cubic spinel Ge3N4 was studied in DFT-r2SCAN (remark: doubtful: it includes the strain energy of another functional's geometry), where its structural energy difference relative to the I-43d form equals 26.63 meV atom⁻¹. Within DFT-PBE, cubic Si3N4 is found to have a structural energy difference relative to the I-43d form of 41.40 meV atom⁻¹.